Computed values

- Ti$_2$TaZn(110) slab [P4/mmm, no. 123], 6.8 Å thick film: AM05 (remark: doubtful: it includes the strain energy of another functional's geometry) surface energy γ 2.31 J m⁻²
- Ir$_3$Cu$_4$Al$_3$(100) slab [P2/m, no. 10], 11.3 Å thick film: DFT (r2SCAN) nearest-neighbor distance averaged over all atoms 2.477 angstrom, separation of the film's two opposite outermost atomic planes 9.574 angstrom, minimum interatomic distance 2.427 angstrom
- InGaWO$_6$(100) slab [P$\bar{4}$2$_1$m, no. 113], 7.0 Å thick film: DFT-PBEsol (remark: doubtful: the cells may differ in a second way, such as a distortion that only some of them made, so their differences needn't come from the stated change) CBM depth below vacuum 5.25 eV
- KFeMo$_2$O$_8$(10$\bar{1}$0) slab [P$\bar{3}$m1, no. 164], 9.8 Å thick film: hybrid DFT (HSE06) nearest-neighbor distance averaged over all atoms 1.795 angstrom, separation of the film's two opposite outermost atomic planes 8.451 angstrom, minimum interatomic distance 1.607 angstrom
- As$_2$S$_5$ [C2/c, no. 15], P substituting for As (PAs), 1/8 substitution: r2SCAN+D3(BJ) lattice parameter a 14.21 angstrom, b 8.612 angstrom, c 6.174 angstrom, ⟨d$_{NN}$⟩ (dopant site, 3-fold coordination) 2.148 angstrom, relative change in volume per atom -0.635 %
- sphalerite ZnTe, Pt substituting for Zn (PtZn), 1/16 substitution: DFT (r2SCAN) lattice parameter a 6.100 angstrom, ⟨d$_{NN}$⟩ (dopant site, 4-fold coordination) 2.607 angstrom, relative change in volume per atom -0.682 %
- TaNi9Zn2 [P4/mmm], Mg substituting for Zn, 1 in 8: DFT-PBEsol substitution energy E$_{sub}$ 0.29 eV
- VW4Si10 [Fmmm]: DFT-PBEsol bulk elastic modulus 223 GPa
- Ba$_2$Ag [I4/mmm, no. 139]: N12 density of states within about 0.2 eV of the Fermi energy 1.118 states/eV per atom, average v$_F$ 3.516 10⁵ m/s
- La$_2$Pt$_4$AuSn$_3$ [P$\bar{4}$m2, no. 115], neutral vacancy on the Sn sublattice (VSn) (8-fold site), supercell of 30 atoms: DFT-PBEsol mean radial shift ⟨Δr⟩ of the defect's first neighbours (negative if inward) 0.003 angstrom, maximum host-atom displacement 0.150 angstrom
- Fe3S4 [P63/m]: DFT (r2SCAN) crystal density 3.950 g/cm^3, nearest-neighbor distance averaged over all atoms 2.375 angstrom, lattice parameter a 9.086 angstrom, c 3.478 angstrom, average distance between Fe and its 8 nearest neighbours 2.575 angstrom [observed: Fe3S4 (greigite, spinel, Fd-3m): density = 4.05 g/cm³ (approximate value)]
- LiAgGa$_2$S$_4$ [I$\bar{4}$, no. 82]: PET-OMAD-S+D3(BJ) (machine-learned potential) V/N 19.6 A^3/atom
- VO(100) slab [P4/nmm, no. 129], 7.0 Å thick film: DFT (r2SCAN) surface energy γ 1.25 J m⁻²
- cubic ReO$_3$ [Pm$\bar{3}$m, no. 221], P substituting for O (PO), 1/24 substitution: DFT-PBEsol density of states within about 0.4 eV of the Fermi energy 0.274 states/eV per atom
- Pd$_4$AuSn(110) slab [C2/m, no. 12], 10.7 Å thick film: r2SCAN+D3(BJ)+SOC WF 4.66 eV
- YSc$_3$Si$_6$Ge$_6$ [Cm, no. 8]: r2SCAN+SOC computed electronic band gap 0.00 eV
- ordered Hf$_{0.5}$Ti$_{0.5}$Te$_2$ [Imma, no. 74]: PET-OMAD-S (machine-learned potential) shear modulus (VRH average) 19.42 GPa, Hill Young's modulus E$_H$ 49.70 GPa, ν$_{VRH}$ 0.280, polycrystalline longitudinal sound velocity 2.935 km s⁻¹, transverse acoustic velocity v$_T$ in polycrystalline form 1.623 km s⁻¹, Debye temperature derived from elastic moduli 178.0 K
- TiNi$_2$Cu(001) slab [Pmmn, no. 59], 8.7 Å thick film: hybrid DFT (HSE06) WF 4.15 eV
- Y$_2$RhPd [I4/mmm, no. 139]: DFT (r2SCAN) V/N 20.6 A^3/atom
- WRh$_4$Pt$_4$(001) slab [I4/mmm, no. 139], 3.9 Å thick film: DFT (r2SCAN) surface energy γ 2.49 J m⁻²
- RbNiInCl6 [P312], neutral Cl interstitial, 27-atom cell: DFT-PBEsol computed E$_{LUMO}$ − E$_{HOMO}$ 0.000 eV
- Sr5Ta2Sb2O15 [P3m1]: DFT-PBEsol V/N 13.3 A^3/atom
- YFe4As2 [P42/mnm], Ge substituting for As, 1 in 8: r2SCAN+rVV10 density of states within about 0.4 eV of the Fermi energy 0.483 states/eV per atom, spin polarization around the Fermi energy -48.75 %, max. atomic spin moment m$_s$ 2.836 μB
- rock-salt TaC [Fm-3m], Al substituting for Ta, 3.7% Al: DFT-PBEsol density of states within about 0.4 eV of the Fermi energy 0.293 states/eV per atom
- Ca$_2$FeReO$_6$(010) slab [P2$_1$/c, no. 14], 8.3 Å thick film: DFT (r2SCAN) (remark: doubtful) computed electronic band gap 0.19 eV [observed: bulk Ca2FeReO6 (monoclinic double perovskite, P21/c): band gap = 0.05 eV (approximate, below 150 K, photoelectron spectroscopy)]
- LiC2HO2 [P-1], (010) surface, 9.4 Å film: r2SCAN+rVV10 (remark: doubtful: it includes the strain energy of another functional's geometry) surface energy γ 0.42 J m⁻²
- TaMn2Ge [Fm-3m], (110) surface, 4.2 Å film: WC density of states within about 0.2 eV of the Fermi energy 0.963 states/eV per atom, spin polarization around the Fermi energy -7.84 %, max. atomic spin moment m$_s$ 2.660 μB
- Hf$_4$Zr$_3$C$_2$N$_5$ [Cm, no. 8], S substituting for C (SC) (next to 3 Hf and 3 Zr), 1/6 substitution: DFT (r2SCAN) density of states within about 0.4 eV of the Fermi energy 0.284 states/eV per atom
- Mg$_2$Zn$_3$Al$_2$, (010)-oriented film, ~10 Å thick, indexed on the ordered crystal's axes, outermost Mg replaced by Cd: hybrid DFT (HSE06) density of states within about 0.2 eV of the Fermi energy 0.375 states/eV per atom
- TiIrPt2 [P4/mmm], Au substituting for Pt, 1 in 16: DFT (r2SCAN) lattice parameter a 3.865 angstrom, c 3.964 angstrom, ⟨d$_{NN}$⟩ (dopant site, 12-fold coordination) 2.781 angstrom, relative change in volume per atom 0.475 %
- ordered Hf$_{0.6}$Zr$_{0.4}$N [Cm, no. 8], neutral vacancy on the Zr sublattice (VZr) (site 1 of 2), supercell of 30 atoms: DFT (r2SCAN) density of states within about 0.4 eV of the Fermi energy 0.289 states/eV per atom
- ZrSc$_3$N$_4$ [Pm$\bar{3}$m, no. 221], neutral vacancy on the Zr sublattice (VZr), 32-atom host supercell, chemical potentials taken from the elemental phases: SevenNet-l3i5 (machine-learned potential) formation energy E$_f$ 4.72 eV